{"compound": "HfMg2O4", "space_group": "Fd-3m", "system": "N-on-O substitution, with 12.5% nitrogen", "method": "LDA", "total magnetization of the cell [μB]": 1, "highest spin magnetic moment among all atomic sites [μB]": 0.653}
{"compound": "Au11PtSr", "space_group": "P-1", "system": "Pd-on-Au substitution (next to 11 Au, 1 Pt and 1 Sr), 1 out of 22", "method": "PBEsol", "energy of substitution [eV]": -0.05}
{"compound": "Cd3BeS4", "space_group": "P-43m", "system": "Te-on-S substitution, 1 out of 16", "method": "r²SCAN+D3(BJ)-ATM", "remark": "doubtful: it includes the strain energy of another functional's geometry", "energy of substitution [eV]": 1.16}
{"compound": "Y2ZnIn", "space_group": "Fm-3m", "system": "(110) surface, 10.3 Å film", "method": "HSE06", "calculated band gap [eV]": 0.00}
{"compound": "Pb3SSeTe", "space_group": "C2/m", "system": "P-on-S substitution, 1 out of 6", "method": "r²SCAN", "energy of substitution [eV]": 1.91}
{"compound": "SnPbTe2", "space_group": "R3m", "system": "(11-20) slab, d_slab = 4.4 Å", "method": "r²SCAN", "calculated lowest direct band-gap energy E_dir [eV]": 1.020}
{"compound": "Al3CrZn2O8", "space_group": "R-3m", "system": "Co-on-Cr substitution, 1 out of 4", "method": "r²SCAN+rVV10", "remark": "doubtful: the run may have ended in a false, metastable or unconverged electronic or spin state", "total magnetization of the cell [μB]": 13, "highest spin magnetic moment among all atomic sites [μB]": 3.060}
{"compound": "Au7Pd2Ca3", "space_group": "C2/m", "system": "(100) slab, d_slab = 9.0 Å", "method": "r²SCAN", "mean nearest-neighbor separation [Å]": 2.803, "geometric slab thickness excluding atomic radii [Å]": 7.391, "smallest interatomic separation [Å]": 2.628}
{"compound": "YMnCo4", "space_group": "F-43m", "system": "Fe substituting for Mn, 1 in 4", "method": "PBEsol", "energy of substitution [eV]": 0.14}
{"compound": "CuRh5Y6", "space_group": "Cmmm", "system": "(010) slab, d_slab = 14.3 Å", "method": "r²SCAN", "surface energy per unit area [J/m2]": 1.32}
{"compound": "YAuO2", "space_group": "P63/mmc", "system": "(10-10) surface, 9.2 Å film", "method": "MACE-MPA-0+D3(BJ) (machine-learned potential)", "surface energy per unit area [J/m2]": 1.03}
{"compound": "Cd5S2SeTe2", "space_group": "Cm", "system": "neutral S vacancy (site 1 of 2), 30-atom simulation cell", "method": "HSE06", "calculated widest gap in the density of states around E_F [eV]": 1.637, "calculated energy separation between the highest filled and lowest empty states [eV]": 1.637}
{"compound": "SnCuAg2S4", "space_group": "I-4", "system": "In-on-Sn substitution, 1 out of 4", "method": "BEEF-vdW", "DOS within ~0.4 eV of E_F [states/eV per atom]": 0.645}
{"compound": "IrB", "space_group": "Pnma", "system": "(010) slab, d_slab = 7.6 Å", "method": "PBEsol", "mean nearest-neighbor separation [Å]": 2.062, "geometric slab thickness excluding atomic radii [Å]": 5.650, "smallest interatomic separation [Å]": 2.036}
{"compound": "InAu5Ge", "space_group": "P4/mmm", "system": "Sn-on-In substitution, 1 out of 4", "method": "LDA", "DOS within ~0.4 eV of E_F [states/eV per atom]": 0.325}
{"compound": "In2Co", "space_group": "Fddd", "system": "(100) slab, d_slab = 6.4 Å", "method": "r²SCAN", "net spin moment [μB per atom]": 0.51}